Computed values

1. TlInV2O6 in R3: PBEsol+U mixing enthalpy with respect to R-3 InVO3 and R-3 TlVO3 -13.50 meV/atom